Computed values

1. methylated a-SiO$_2$ representing SiOCH, with surface densities of 2.8 nm⁻² for Si-CH$_3$ and 1.4 nm⁻² for OH, reaction O-[C3H9Si]* + Ta(NtBu)(NMe2)3 → O-Ta(NtBu)(NMe2)2* + [C3H9Si]NMe2 (Ta(NtBu)(NMe2)3 = (tert-butylimido)tris(dimethylamido)tantalum) at a full inhibitor layer of (dimethylamino)trimethylsilane (bound by SiMe3(NMe2) + H* → SiC3H9* + C2H7N; 0.7 per nm²), 1.45 nm² supercell: rev-vdW-DF2//r2SCAN+rVV10 (remark: not checked against measurements; one patch of a glass that a learned potential made; the slab may have a lower form) energy of the adsorbed products relative to the separated reactants -0.27 eV, reaction energy from the separated reactants to the separated products -0.31 eV
2. a-Si$_3$N$_4$ with 4.3 NH$_2$/nm² and 4.3 NH/nm², etch step (*N)2(*NH)Si(NH2) + HF(g) → (*N)2SiF(NH2)···*NH2 (HF adding across the Si-N back bond (to *NH)), at the Si that starts bonded to N at 1.71, N at 1.71, N at 1.81 and N at 1.85 Å, 1.16 nm² cell: RPBE//r2SCAN+rVV10 (remark: not checked against measurements; its edge-sharing tetrahedra may be unusually reactive; one patch of a glass that a learned potential made; one site of one small amorphous model; other bonds change too; the surface is metastable, as it has a lower form) product energy relative to the separated reactants -2.54 eV
3. the reaction CoCp(CO)2* → CoCp(CO)* + CO* on Co(0001): rev-vdW-DF2 (remark: this method puts whole depositions too far uphill) reaction energy E$_{rxn}$, non-interacting separate adsorbates -0.28 eV
4. the reaction Al(CH3)Br* → AlBr* + CH3* on W(110): r2SCAN+rVV10//rev-vdW-DF2 (remark: this method puts whole depositions too far uphill; a bond is so stretched that an adsorbate may be little more than its pieces) reaction energy E$_{rxn}$, non-interacting separate adsorbates -0.14 eV
5. SiClOH* → OH* + SiCl* on Si-terminated Mo$_3$Si(110): optB88-vdW//rev-vdW-DF2 (remark: not checked against measurements) reaction energy E$_{rxn}$, non-interacting separate adsorbates 0.24 eV
6. reaction Ru(cyclo[C(C(CH3)2)CHCHC(CH3)CHCH])(tmm)* → Ru(tmm)* + cyclo[C(C(CH3)2)CHCHC(CH3)CHCH]* on Ru(0001), tmm: trimethylenemethane: r2SCAN+rVV10//rev-vdW-DF2 (remark: this method puts whole depositions too far uphill) reaction energy E$_{rxn}$, non-interacting separate adsorbates -0.62 eV
7. the reaction Al(CH3)2ClF* → Al(CH3)ClF* + CH3* on Al-terminated γ-TiAl(110): optB88-vdW//rev-vdW-DF2 (remark: this method puts whole depositions too far uphill) reaction energy E$_{rxn}$, non-interacting separate adsorbates 0.09 eV
8. a-SiCN:H with 39 at.% H (modeled as Si$_{36}$N$_{22}$C$_{28}$H$_{54}$), reaction Si-N + HF → Si-F + H-N of one molecule with one Si-N bond, at one 1.77 Å bond picked for a low transition state, with the attacked Si bonded to 1 H and 3 N, and the leaving N to 1 H and 2 Si at angles of 114° and 126° to the bond: r2SCAN+rVV10 (remark: this method missed its lab check on reaction energies; the glass is a bond-switching model) net reaction energy E$_{rxn}$ (reference: molecule in vacuum and empty glass matrix, negative values favorable) -1.15 eV